hexagonal GdCl$_3$ by HSE06 -> optical dielectric constant 3.54, n 1.88, refractive index anisotropy (Δn) 0.083, reflectivity below the band gap 0.094, electronic contribution to the polarizability 10.8 Å³ per formula unit